Simulation summary

## ZnYGe (P63/mmc, No. 194)
phonons alone in r2SCAN, at 300 K results
electron mean free path λ at 300 K (r2SCAN, with any SOC correction): 12.9 nm
electron-phonon resistivity ρ_e-ph at T = 300 K: 31.01 μΩ-cm